Q: What does optB86b-vdW give for Al3NP2 (C222) (remark: doubtful: it includes the strain energy of another functional's geometry)?
A: The formation enthalpy is -0.77 eV atom⁻¹.

Q: What does vdW-DF3-opt2 give for Li2ZrF6 (P-31m)?
A: The formation enthalpy is -3.56 eV atom⁻¹.

Q: What does r²SCAN give for the Hf-Mn-Al compound Hf2Mn2Al3 (P6/mmm) (remark: not the ground state)?
A: The formation enthalpy is -0.22 eV atom⁻¹.

Q: What does vdW-DF2 give for the Y-Au-Cd compound Y4Au3Cd (P4/mmm)?
A: The formation enthalpy is -0.75 eV atom⁻¹.

Q: What does r²SCAN+rVV10 give for SbCrF6 (R-3)?
A: The formation enthalpy is -2.73 eV atom⁻¹.

Task: estimate the HSE result for Li2PbGeS4 (I-42m).
Answer: formation enthalpy -0.90 eV atom⁻¹

Q: What does GGA-PBEsol give for NiAs-type SnCu?
A: The formation enthalpy is -0.07 eV atom⁻¹.

Q: What does SCAN+rVV10 give for CsSnBr3 (I4/mcm)?
A: The formation enthalpy is -1.50 eV atom⁻¹.

Q: What does r²SCAN give for lithium yttrium lutetium sulfide (Li2YLuS4) (I-4m2)?
A: The formation enthalpy is -2.13 eV atom⁻¹.

Q: What does GGA-PBEsol give for Ag2CdSiSe2Te2 (Fmm2)?
A: The formation enthalpy is -0.20 eV atom⁻¹.

Q: What does MS1 give for In2Al2PSbAs2 (Pm)?
A: The formation enthalpy is -0.34 eV atom⁻¹.

Task: estimate the r²SCAN result for the Mg-In-Hf-Ir compound Mg2InHf3Ir6 (Immm).
Answer: formation enthalpy -0.84 eV atom⁻¹

Q: What does SevenNet-l3i5 (machine-learned potential) give for Cd4S2SeTe (I-42m)?
A: The formation enthalpy is -0.58 eV atom⁻¹.

Task: estimate the GGA-PBEsol result for Ti3Ru4Al (Pmmm).
Answer: formation enthalpy -0.76 eV atom⁻¹

Q: What does mBEEF give for magnesium beryllium oxide (Mg3BeO4) (P63mc)?
A: The formation enthalpy is -2.88 eV atom⁻¹.

Q: What does PET-OMat-S (machine-learned potential) give for nickel tin germanide (NiSnGe) (F-43m)?
A: The formation enthalpy is -0.14 eV atom⁻¹.

Task: estimate the r²SCAN result for Hg2Zn3S2Te3 (R3m).
Answer: formation enthalpy -0.44 eV atom⁻¹

Task: estimate the MS0 result for copper silver bromide (Cu3AgBr4) (P-43m).
Answer: formation enthalpy -0.26 eV atom⁻¹

Q: What does r²SCAN give for the Ti-Co-Ag compound Ti4CoAg (P4/mmm)?
A: The formation enthalpy is -0.17 eV atom⁻¹.

Q: What does r²SCAN+SOC give for TiPtZn (P4/nmm)?
A: The formation enthalpy is -0.58 eV atom⁻¹.

Q: What does r²SCAN-L give for Mg3Sc2Ru (P4/mmm)?
A: The formation enthalpy is -0.28 eV atom⁻¹.

Task: estimate the GGA-PBEsol result for AcZn2VN4 (I-42m).
Answer: formation enthalpy -0.73 eV atom⁻¹

Q: What does HSE give for MgGe4O9 (C2)?
A: The formation enthalpy is -1.78 eV atom⁻¹.

Task: estimate the HSE result for In2Ga3N5 (R3m).
Answer: formation enthalpy -0.22 eV atom⁻¹

Task: estimate the rSCAN result for rubidium cesium scandium selenide (RbCsSc2Se4) (P-6m2) (remark: doubtful: it includes the strain energy of another functional's geometry).
Answer: formation enthalpy -1.83 eV atom⁻¹

Task: estimate the RPA@r²SCAN result for Al2TaAsO8 (Cmmm).
Answer: formation enthalpy -2.67 eV atom⁻¹

Q: What does HSE give for the Ti-Mo compound Ti3Mo (Amm2) (remark: doubtful: it includes the strain energy of another functional's geometry)?
A: The formation enthalpy is 0.02 eV atom⁻¹.

Task: estimate the optB88-vdW result for lanthanum platinum gallium nitride (LaPtGaN) (P4/nmm).
Answer: formation enthalpy -1.07 eV atom⁻¹

Q: What does PET-OMAD-S (machine-learned potential) give for YAlN2 (P3m1)?
A: The formation enthalpy is -1.32 eV atom⁻¹.

Q: What does PET-OMat-S (machine-learned potential) give for the W-Cu compound W5Cu (Cmmm)?
A: The formation enthalpy is 0.27 eV atom⁻¹.

Task: estimate the OFR2 result for NiPdIn4 (P4/mmm).
Answer: formation enthalpy -0.32 eV atom⁻¹

Task: estimate the LDA result for the Sr-Pd-Au compound SrPdAu4 (F-43m) (remark: doubtful: it includes the strain energy of another functional's geometry).
Answer: formation enthalpy -0.37 eV atom⁻¹